DFT results

Task: estimate the r2SCAN with HSE06's shift result for non-crystalline Si26.3Al13.6O34.3N25.8 (remark: a learned potential made the glass).
Answer: calculated Tauc gap 5.04 eV and n(633 nm) 1.763